crystal	space group	experimental value	functional	remark	result
Sr6Ru5O18	P21/c	-	DFT-r2SCAN	the magnetic order is undecided	maximum magnetic moment on an individual atom 1.33 μB; net magnetization 0.00 T; absolute spin polarisation at the Fermi level 0.00 %; energy change from FM to the most stable non-FM ordering -44 meV per magnetic atom
HfSn3O8	P2/m	-	DFT-HSE06	-	calculated min. direct gap 3.44 eV; calculated band gap with SOC 3.44 eV
BeSi4O9	P42	-	HSE06 with spin-orbit coupling where it matters, over all directions	-	electron band mass 0.53 m0
rock-salt CaSe	Fm-3m	band gap = 3.85 eV (NaCl type, single crystal, 2 K, indirect, X conduction band to Gamma valence band)	DFT-HSE06	-	calculated bandgap energy 3.0 eV
Zn4Sb2O9	P-3c1	-	DFT-r2SCAN	-	incompressibility 175 GPa
Lu6Hf3N10	C2/m	-	the RPA on formation and cohesion (on r²SCAN's orbitals)	-	ACFDT-RPA formation energy -1.78 eV/atom; atomisation energy per atom within the random phase approximation (RPA) 6.57 eV/atom
ReOsGaSi2	I4mm	-	DFT-r2SCAN	-	magnetic moment per atom 0.0 μ_B/atom
WCo2Be	Fm-3m	-	DFT-r2SCAN	-	formation enthalpy 0.0 eV/atom